Compound & Case & Method & Remark & Result \\
\hline
Er$_3$Si$_5$/Si(001), with Sb segregation & - & r²SCAN & - & interfacial energy σ 0.91 J m⁻² \\
TiGa$_3$/In$_2$AsP(001) & - & r²SCAN with HSE06 band edges & this method failed its lab check & Schottky barrier Φ$_n$ 0.13 eV; Schottky barrier Φ$_p$ 0.62 eV \\
Nb(110) on a FeB-type HfSi(210) substrate & - & r²SCAN+rVV10 & this method failed its lab check & work of interfacial separation per unit area 3.87 J m⁻²; effective work of adhesion min(W$_{sep}$, 2γ_metal) 3.87 J m⁻²; Young–Dupré contact angle 56 degrees \\
MoB/CdS(0001) & - & r²SCAN with HSE06 band edges & this method failed its lab check & Schottky barrier Φ$_n$ 0.11 eV; Schottky barrier Φ$_p$ 2.06 eV \\
Te in place of P at the interface of Au(001) on InP(001) & 1.43×10¹⁴ per cm² & r²SCAN & the Fermi level reaches a band edge; a lone dopant may differ; an idealized interface; this method failed its lab check on Si and Ge & Schottky barrier height for electrons 0.03 eV; Φ$_{Bp}$ 1.00 eV \\
P63/mmc NiAs(10-10) on Fm-3m LiCl(100) & - & r²SCAN+rVV10 & this method failed a lab check: work of separation & interface separation energy 0.28 J m⁻² \\
W(110) on a lithium metasilicate-type Li$_2$SiO$_3$(100) substrate & - & r²SCAN+rVV10 & this method failed a lab check: a work of adhesion's change between two substrates & work of interfacial separation per unit area 0.76 J m⁻²; effective work of adhesion min(W$_{sep}$, 2γ_metal) 0.76 J m⁻²; Young–Dupré contact angle 144 degrees \\
a-HfO$_2$/crystalline Hf$_3$VN$_4$ interface, with 7 interfacial O atoms per nm² & - & r²SCAN with HSE06 band edges & a learned potential made the glass; doubtful & Schottky barrier Φ$_p$ 3.332 eV \\
Na(111) [Im$\bar{3}$m] on top of AgCu$_2$PS$_4$(110) [Pmn2$_1$] & - & r²SCAN+rVV10 & this method failed a lab check: work of separation & interface separation energy 0.98 J m⁻² \\
Si/SiGe (Ge fraction 0.75) interface on a (001) Si substrate & - & HSE06 + spin-orbit coupling & - & conduction-band edge of Si$_{0.25}$Ge$_{0.75}$ above that of Si 0.272 eV; valence-band edge of Si above that of Si$_{0.25}$Ge$_{0.75}$ -0.787 eV; calculated band gap E$_g$ of Si 1.123 eV; calculated band gap E$_g$ of Si$_{0.25}$Ge$_{0.75}$ 0.608 eV \\
film of VTc(100) [Pm$\bar{3}$m] on Ge(100) [Fd$\bar{3}$m] & - & r²SCAN+rVV10 with HSE06 band edges & this method failed a lab check: a barrier's change between two metals on one substrate & Schottky barrier Φ$_n$ 0.76 eV; Schottky barrier Φ$_p$ -0.09 eV \\
interface between a-Y$_{0.8}$Be$_{0.2}$O$_{1.4}$ and Si & - & dielectric-dependent PBE0 & a learned potential made the glass; this method failed its lab check & calculated insulator band gap 6.022 eV \\
HfIr3 on InAs(110) & - & r²SCAN & - & interfacial energy σ 1.15 J m⁻² \\
film of TaN(11$\bar{2}$0) [P$\bar{6}$2m] on BaZrO$_3$(100) [Pm$\bar{3}$m] & - & r²SCAN+rVV10 with HSE06 band edges & this method failed a lab check: a barrier's change between two metals on one substrate & Schottky barrier Φ$_n$ 2.09 eV; Schottky barrier Φ$_p$ 2.59 eV \\
Sc$_2$C(01$\bar{1}$1) [P$\bar{3}$m1] on top of ScPdSb(110) [F$\bar{4}$3m] & - & r²SCAN+rVV10 & - & shortest interatomic distance across the interface 2.20 Å; interface dipole barrier -0.85 eV \\
K$_2$S(111) [Fm$\bar{3}$m] on top of BeO(10$\bar{1}$0) [P6$_3$mc] & - & r²SCAN+rVV10 & - & interface separation energy 0.54 J m⁻²; shortest interatomic distance across the interface 2.68 Å; interface dipole barrier -1.86 eV \\